DFT results

r²SCAN gives NiAs-type ZrTe a mean interband ε″ (800–2500 nm) of 36.
Measurements on CsBa2SnS4Cl (α, monoclinic) find a density of 4.17 g/cm³ (X-ray density). r2SCAN+rVV10 gives CsBa2SnS4Cl (space group I4/mcm) a shear modulus G of 21.9 GPa, an elastic modulus of 54.4 GPa, a transverse contraction ratio of 0.24, a theoretical density of 4.25 g cm⁻³, a modulus of hydrostatic compression of 34.4 GPa and a universal anisotropy factor A_U of 0.24.
r2SCAN+U gives Rb2CrSnF6 (space group C2/m) an energy offset ΔE to the next same-spin valence band of 1.15 eV.
r2SCAN shifted to the HSE06 gap+SOC predicts that K3PbMg2Cl9 (space group P-3m1) has a n_∞ of 1.73, a high-frequency dielectric constant ε_∞ of 2.98, a refractive index n (λ = 589 nm) of 1.76, a birefringence in the long-wavelength limit of 0.039, a birefringence at 589 nm of 0.044 and an Abbe number (ν_d) of 28.
r²SCAN predicts that WPt2 (space group I4/mmm) has a resistivity–mean free path product along the worst axis of 15.0 ×10⁻¹⁶ Ω m².
r2SCAN+U gives Ba3Fe2PdO9 (space group P-3m1) a distance between the nearest iron and oxygen atoms of 1.98 angstrom, a distance between the nearest palladium and oxygen atoms of 2.02 angstrom and a distance between the nearest barium and oxygen atoms of 2.82 angstrom.
r²SCAN predicts that Hf5TiFe6 (space group Immm) has a principal component of the electric field gradient at the titanium site of 0.24 ×10²¹ V/m², a titanium electric field gradient (EFG) asymmetry parameter of 0.92, a modulus of the titanium nuclear quadrupole coupling e²Qq/h of 1.43 MHz and a highest-frequency Ti NQR line of 0.280 MHz.
r2SCAN+U predicts that KCu2UBr8 (space group P-1) has a μ_0M_s of 0.028 T and a P(E_F) of 100 %.
r²SCAN gives PrCo2Ga (space group P2/m) a Pr 5d partial density of states at the Fermi level per eV per Pr atom of 0.43, a Co 3d partial density of states at the Fermi level per eV per Co atom of 0.39, a Ga 4s partial density of states at the Fermi level per eV per Ga atom of 0.038 and a Ga 4p partial density of states at the Fermi level per eV per Ga atom of 0.24.
r2SCAN+U+rVV10 gives MgNi3F8 (space group R-3m) an ab-plane effective electron mass of 8.3 m_0 and an electron mass parallel to the c-axis of 8.3 m_0.
HSE gives BeGa2I4 (space group Cm) a theoretical band gap of 2.76 eV.
r²SCAN gives TaRuBe (space group P-62m) an intensity reflection coefficient at 450 nm of 54 %, an intensity reflection coefficient at 550 nm of 58 %, an intensity reflection coefficient at 633 nm of 56 % and an intensity reflection coefficient at 650 nm of 56 %.
r²SCAN predicts that HfNb2B6 (space group P6/mmm) has a modulus of the niobium nuclear quadrupole coupling e²Qq/h of 40.4 MHz, a highest-frequency Nb NQR line of 6.74 MHz, a principal component of the electric field gradient at the boron site of -0.15 ×10²¹ V/m², a boron electric field gradient (EFG) asymmetry parameter of 0.03, a modulus of the boron nuclear quadrupole coupling e²Qq/h of 0.143 MHz and a highest-frequency B NQR line of 0.071 MHz.
HSE predicts that Ag2SnSb (space group C2/m) has a theoretical band gap of 0.00 eV.
r²SCAN predicts that Ni21Ga2B6 (space group Fm-3m) has a μ_0M_s of 0.081 T and a P(E_F) of -33 %.
r2SCAN+U+rVV10 gives RbTlCoI4 (space group P21/m) a volume per atom of 40.2 Å^3/atom.
r²SCAN predicts that LiSrIrH6 (space group F-43m) has a volume per atom of 10.9 Å^3/atom.
r²SCAN gives Zr3MnN (space group Cmcm) a normalized volume derivative of the magnetic moment, (V/M)(dM/dV) of 0.78 and a modulus of hydrostatic compression of 119 GPa.
r²SCAN predicts that Zr2NiPd (space group Amm2) (remark: metallic, and in good metals electrons carry most of the heat) has a bulk-to-shear modulus ratio of 3.83, a longitudinal sound velocity of 4.97 km/s, a transverse acoustic velocity of 2.19 km/s, an average speed of sound of 2.47 km/s, a Debye temperature θ_D of 281 K and a glass limit of κ_lat of 0.76 W/m·K.
r²SCAN gives LaRuPtGa2 (space group P4/nmm) a volume per atom of 19.4 Å^3/atom.
r2SCAN+rVV10 shifted to the HSE06 gap gives SrLaCuTeS2 (space group Cmcm) a n (E ∥ a, λ = 589 nm) of 2.75, a refractive index n along [010] at λ = 589 nm of 2.63 and a n_c(589 nm) of 2.76.
r²SCAN predicts that La2WO6 (space group P2/c) has a bulk modulus K of 132 GPa.
r²SCAN gives SrGeOS2 (space group P212121) an electron effective mass m_e* along the b direction of 0.44 m_0, an electron mass parallel to the c-axis of 0.45 m_0 and an a-axis electron effective mass of 0.55 m_0.
r²SCAN predicts that Ca5(AsO4)3(O2) (space group P63/m) has a D(E_F) of 0.050 per eV per atom.